- non-crystalline In–Ga–Zn oxide with [In]:[Ga]:[Zn] = 2:2:1, O atom (bonded to 4 In; 3.02 Å from the defect) at interstitial H (charge -1; as a hydroxyl; nearest metals In at 2.6 Å, Ga at 2.7 Å, In at 2.8 Å, In at 2.9 Å and In at 2.9 Å): r²SCAN (remark: not checked against measurements; a learned potential made the glass; the structure isn't a minimum in HSE06; metals trap two of the electrons, and in HSE06 such forms are almost never as stable as charge +1; includes a lasting rearrangement of the glass; without the cell's charged background, about 0.2 eV higher per unit of positive charge; with the core hole its sign may differ) initial-state chemical shift of the O 1s binding energy from its mean in the defect-free film -0.15 eV, defect-induced initial-state shift in the O 1s binding energy of the same atom -0.09 eV
- an intermediate of the gas-phase reaction HfCp2Cl2 + HOSiH2OSiH2OH → Hf(OSiH2OSiH2OH)CpCl2 + CpH, singlet, whose only reacting bonds are the old H-O and the new Hf-O and the new H-C; path: direct proton transfer from the second OH; second reactant: a molecular model of a pair of neighbouring silanols; surface modeled: silica: ωB97X-D3(BJ) Hf–C distance (bond broken in the reaction) 3.39 Å, Hf–C Mayer BO (bond cleaved in the reaction) 0.17, H-O distance (shorter bond that the reaction breaks) 0.97 Å, H-O Mayer bond order (shorter bond that the reaction breaks) 0.87, H-O distance (longer bond that the reaction breaks) 2.64 Å, H-O Mayer bond order (longer bond that the reaction breaks) 0.00
- β-Si3N4 (#176), nitrogen–silicon divacancy (V_N–V_Si), at the N site with 3 Si neighbors (average distance 1.73 Å), spin moment 3 μB in the +2 charge state and 2 μB in the +1 charge state: r²SCAN (remark: the same atoms are lower as another defect; the spin is unsure; one charge would lose its carrier to a band; from an extrapolated curve; such barriers missed their lab check, and real ones can be far lower) Marcus-theory energy barrier to hole capture, initial charge +1 0.27 eV
- dimethylaminosilane (DMAS) adsorbed on a bare Cu(100) slab, not dissociated, surface concentration 0.99E14 cm-2: r2SCAN+rVV10 shortest bond from adsorbate Si to surface Cu 2.42 Å, shortest bond from adsorbate N to surface Cu 2.09 Å, shortest bond from adsorbate H to surface Cu 1.60 Å, maximum adsorption-induced Si–H bond length change 0.229 Å, maximum adsorption-induced Si–N bond length change 0.105 Å, maximum adsorption-induced C–N bond length change 0.023 Å
- Rh (Fm-3m), Ag migration by the vacancy mechanism, on Rh's site, paired with a vacancy of Rh: optB86b-vdW on r2SCAN geometries (remark: not checked against measurements) E_m (3D) 1.87 eV, highest saddle-point energy for solute jumps, relative to the most stable solute–vacancy pair 1.09 eV, binding energy of the solute–vacancy pair (positive values mean binding) 0.21 eV
- ligand redistribution TiF4(g) + SiH2Cl2(g) → TiHF3(g) + SiHCl2F(g): r2SCAN-D4//ωB97X-D3(BJ) (remark: not checked against measurements) molar reaction enthalpy Δ_rH at T = 298 K 64.1 kJ mol⁻¹
- amorphous SiO2 surface carrying 4.1 × 10¹⁴ OH/cm², band of the O-H stretch of hydrogen-bonded OH bonded to Si (the highest in wavenumber of 3 such; one mode per cell) at the reacting site before the step O-H* + HfCl4 → O-HfCl3* + HCl, supercell cross-section 1.5 nm²: rev-vdW-DF2 (remark: such values missed their lab check in r2SCAN+rVV10; one small patch, and a learned potential made the glass) harmonic wavenumber 3517 cm^-1
- Si(001) with an overlayer of SiO2, Si atom (bonded to 1 O at 1.64 Å and 3 Si at 2.34 to 2.43 Å; bonded to the added O; 0.7 Å into the Si from the interface) at a Si dangling bond (backed by three Si, a model of the Pb1 centre) with added OH (charge 0; 0.5 Å into the amorphous SiO2 from the interface) in a stack: r2SCAN ΔSCF on HSE06 geometries (remark: atoms' shifts narrowly missed their lab check; one small model of the interface; the frozen core made Si's shifts 12% too large in test molecules) Si 2p core-level shift relative to the mean binding energy inside defect-free Si 0.86 eV
- gas-phase ion-pair formation e⁻ + SiBr(OMe)3 → Si(OMe)3⁺ + Br⁻ + e⁻: ωB97M-V//ωB97X-D3(BJ) (remark: not checked against measurements) reaction threshold energy from thermochemistry at 0 K 7.17 eV
- aqueous oxidation of the Si-Si bond of SiH2(OH)-SiH2CH3 (a cluster model of carbon-doped silicon) by HO2⁻, stepwise oxidative pathway, 1 M etchant, 3 added explicit waters: r2SCAN-D4/SMD//B3LYP-D4 (remark: this method missed its lab check) free energy of the pre-reaction complex with respect to the isolated reactants at 25 °C -13.8 kJ mol⁻¹, Gibbs free energy of the first transition state (Si-O bond formation) relative to the separated reactants at 25 °C 21.0 kJ mol⁻¹, free energy of the adduct intermediate relative to the isolated reactants at 25 °C 4.0 kJ mol⁻¹, ΔG(25 °C) for separated reactants → TS2 (Si–Si and O–O cleavage with Si–O formation and H transfer) -4.6 kJ mol⁻¹, relative Gibbs energy of the post-reaction complex (25 °C, separated reactants as zero) -550.6 kJ mol⁻¹
- gaseous N,N'-di-tert-butylacetamidine (HtBu-amd), C atom (bonded to 3 H and C; C-C 1.53 Å; the 3rd highest in binding energy of 3 such; one of 2 alike), free molecule: PBEsol ΔSCF on r2SCAN+rVV10 geometries C 1s binding energy (referenced to the vacuum level, calibrated to one measured line) 289.85 eV, C 1s binding energy shift relative to C bonded to 4 H in gas-phase CH4 -0.99 eV
- fifth transition state in the aqueous cleavage of the Si-N bond of Si(NH2)F2-N(SiH3)2 (a cluster model of silicon nitride) by H3PO4, 3 further explicit waters, etchant at 1 mol/L, associative path; at this point: H transfer: B3LYP-D4/C-PCM distance between the central Si and the leaving N 1.963 Å, modulus of the imaginary frequency ω_i 538 cm^-1
- gas-phase dissociation AlCl(NMe3)⁺ → Al(NMe3)⁺ + Cl: ωB97M-V//ωB97X-D3(BJ) (remark: not checked against measurements) energy of dissociation at 0 K 2.76 eV
- fourth transition state in the aqueous cleavage of the Si-N bond of Si(NHSiH3)(NH2)2-NHSiH3 (a cluster model of silicon nitride) by HF, 3 further explicit waters, etchant at 1 mol/L, associative path; at this point: Si-N breaks: B3LYP-D4/C-PCM distance between the central Si and the leaving N 2.621 Å, modulus of the imaginary frequency ω_i 91 cm^-1
- the reaction BH2OC(CH3)(CHC(CH3)(O))* → acac* + BH2* on Ir(111), acac: acetylacetonate: RPBE//rev-vdW-DF2 (remark: not checked against measurements) reaction energy for separately adsorbed reactants and products 0.34 eV
- non-crystalline In–Ga–Zn oxide with [In]:[Ga]:[Zn] = 1:1:2, O atom (of a hydroxyl; neighbours Zn at 2.14 Å (which has 5 O), In at 2.18 Å (6 O), In at 2.37 Å (6 O); H at 0.967 Å; 0.97 Å from the defect) at interstitial H (charge +1; as a hydroxyl; nearest metals Zn at 2.5 Å, Zn at 2.6 Å, In at 2.7 Å, In at 2.8 Å and Ga at 2.9 Å): HSE06 ΔSCF on r2SCAN geometries (remark: a learned potential made the glass; includes a lasting rearrangement of the glass; without the cell's charged background, about 0.2 eV higher per unit of positive charge) O 1s binding energy relative to the average for oxygen in the defect-free film 1.56 eV
- clean Si(001)-2×1, reaction SnH4(g) → SnH3* + H* (dissociative adsorption; SnH3 goes to the Ge atom and H to the Si atom) at the two atoms of one dimer (bare Si and bare Ge), 2.36 nm² cell: transition-state theory on r2SCAN+rVV10 (remark: this method missed its lab check on barriers; a barrierless path may exist) log10(k/s⁻¹) from the adsorbed state at 400 °C 11.7, log10(k/s⁻¹) from the adsorbed state at 600 °C 11.8, log10(k/s⁻¹) from the adsorbed state at 800 °C 11.9, log10(k/s⁻¹) from the adsorbed state at 1000 °C 11.9
- non-crystalline In–Ga–Zn oxide with [In]:[Ga]:[Zn] = 10:1:1, O atom (bonded to 4 In; 3.31 Å from the defect) at interstitial H (charge -1; as a hydroxyl; nearest metals In at 2.6 Å, In at 2.6 Å, In at 2.6 Å, In at 2.7 Å and In at 3.4 Å): r²SCAN (remark: not checked against measurements; a learned potential made the glass; it may ionize in a larger cell; metals trap two of the electrons, and in HSE06 such forms are almost never as stable as charge +1; without the cell's charged background, about 0.2 eV higher per unit of positive charge; with the core hole its sign may differ) initial-state chemical shift of the O 1s binding energy from its mean in the defect-free film 0.00 eV, defect-induced initial-state shift in the O 1s binding energy of the same atom -0.04 eV
- wurtzite AlN with Gd on 8.33% of the cation sites, stress-free, one quasi-random Al44Gd4N48 cell: HSE longitudinal acoustic velocity along c (open circuit) 9.57 km/s
- Ru(10-12) surface vacancy (hcp phase), unreconstructed surface, lowest-energy termination: r2SCAN + transition-state theory with r2SCAN vibrations (remark: this method missed its lab check on pure metals' adatoms; uses lower magnetic states in which it wasn't relaxed) log10 D_defect (cm²/s) at 300 °C, ∥ [010] -12.6, base-10 logarithm of the surface mass-transport coefficient δD in cm³ s⁻¹ in the [010] direction at 100 °C -37.0, base-10 logarithm of the surface mass-transport coefficient δD in cm³ s⁻¹ in the [010] direction at 300 °C -27.7, base-10 logarithm of the surface mass-transport coefficient δD in cm³ s⁻¹ in the [010] direction at 400 °C -25.1
- gaseous SnH(NH2)2⁺, singlet, cation of: diamidohydridotin: ωB97X-D3(BJ) zero-point energy 1.581 eV, lowest vibrational frequency in the harmonic approximation 166 cm^-1, harmonic wavenumber of the highest-frequency mode 3712 cm^-1
- TiO2 in the rutile structure with Hf occupying 4 of the Ti sites in 8 formula units, single SQS, zero stress, space group Cm, ideal rutile axes with a ≤ b: r2SCAN+rVV10 (remark: not checked against measurements; from finite fields, so perhaps 2-3% low) high-frequency dielectric constant along a 5.00, electronic dielectric constant ε_∞ along b 5.00, optical dielectric constant along the c axis 5.84
- bare TiN(100), reaction imidazole → C3H3N2* + H* (by C-H scission, with the H going to the surface's N), 1.16 nm² cell: r2SCAN+rVV10 (remark: this method missed its lab check on barriers; its electronic state is in doubt) energy barrier with respect to the adsorbed state 1.14 eV, E_TS relative to the separated reactants 0.00 eV
- short-circuited thin-film capacitor of (001)-oriented P4mm PbTiO3 contacted by the SrO planes of two SrRuO3(001) electrodes, 17 cation planes thick, ending in TiO2, cubic perovskite SrRuO3 strained to fit the film, abrupt single-domain model, with Sn in place of all the outermost cations at its top interface, polarized away from the top interface: r2SCAN+rVV10 (remark: not checked against measurements; carriers spilled into the film in r2SCAN+rVV10, so barriers and fields reflect a pinned band edge, not the interface) polarisation along the film normal at mid-thickness as a proportion of its bulk value 62 %